Calculated properties

When Pt3Te8 [R-3] is calculated with r2SCAN+rVV10, the reflectivity at 450 nm is 53 %, the reflectivity at 550 nm is 53 %, the reflectivity at 633 nm is 57 % and the reflectivity at 650 nm is 58 %.